Simulation summary

[r²SCAN] Zr6C3O2 (C2/m, monoclinic): volume-specific absorption cross-section σ_abs/V of a small sphere in H₂O (400–700 nm) = 23 μm²/μm³, volume-specific absorption cross-section σ_abs/V of a small sphere in H₂O (700–1350 nm) = 5.3 μm²/μm³